Simulation summary

r2SCAN predicts that NbMoSe2Te2 (P-6m2) has a DOS within ~0.4 eV of EF of 0.604 states/eV per atom.
r2SCAN+rVV10 predicts that MgCdPt4Ga2 (Cmmm) has a DOS within ~0.4 eV of EF of 0.255 states/eV per atom.
HISS gives the (010) surface of Ga2SeTe2 (Cc) (14.0 Å film) (remark: doubtful: it includes the strain energy of another functional's geometry) a γ_surf of 0.51 J/m^2.
AM05+U predicts that a substitutional zinc impurity at the iron site (Zn_Fe) in La2FeAlO6 (#87) (1 out of 4) (remark: not the ground state) has a total spin moment ms of the cell of 14 μ_B and a highest spin magnetic moment among all atomic sites of 4.235 μ_B.
HSE06 gives Ta2Sn (I4/mmm) a DOS within ~0.2 eV of EF of 0.321 states/eV per atom and an average vF of 6.389 10⁵ m/s.
PBEsol predicts that Ba2IrGa (#160) has a DOS within ~0.4 eV of EF of 0.928 states/eV per atom.
LDA gives Zn4Se5O3 (#215) a formation enthalpy of -0.01 eV/atom.
PBEsol predicts that the (110) Zr4Al surface (#87) (14.9 Å thin film) has a vacuum work function of 3.43 eV.
r2SCAN predicts that a substitutional palladium impurity at the silver site (Pd_Ag) in BaAg2Al (#194) (1 out of 16) has a lattice constant a of 4.611 Å, a unit-cell parameter c of 11.61 Å, a ⟨dNN⟩ (dopant site, 6-fold coordination) of 2.708 Å and a relative change in volume per atom of -0.668 %.
r2SCAN predicts that HfTi3C2N2 (#166) has a lattice constant a of 3.090 Å and a unit-cell parameter c of 30.20 Å.
r2SCAN gives a neutral Sr vacancy (site 1 of 5) in Sr5Ca3Si4 (Pm) (24-atom cell) a total spin moment ms of the cell of 1.998 μ_B.
PET-OMat-S (machine-learned potential) predicts that Co4Pd3Pt2Ni4 (#8) has a G_Hill of 75.88 GPa, a Hill Young's modulus EH of 199.1 GPa, a max. Γ phonon freq. (computed cell) of 250.4 cm⁻¹, an enthalpy of mixing ΔH_mix from the I4/m end members Co4Pt5Ni4 and Co4Pd5Ni4 of 7.367 meV per atom, a ν (Hill average) of 0.312 and a longitudinal wave velocity of the polycrystalline aggregate of 4.848 km s⁻¹.
r2SCAN predicts that Ga3AlPAs3 (#25) has an average volume per atom of 22.1 Å³ per atom.
PBEsol gives a substitutional germanium impurity at the phosphorus site (Ge_P) in Al4PAs3 (#121) (1 out of 5) (remark: doubtful) a total spin moment ms of the cell of 0.295 μ_B and a highest spin magnetic moment among all atomic sites of 0.038 μ_B.
vdW-DF2 gives Ir3PtAl4 (P4/mmm) a DOS within ~0.4 eV of EF of 0.203 states/eV per atom.
r2SCAN gives the (001) surface of Fe2Co3Pt4 (C2/m) (7.5 Å film) a γ_surf of 2.23 J/m^2.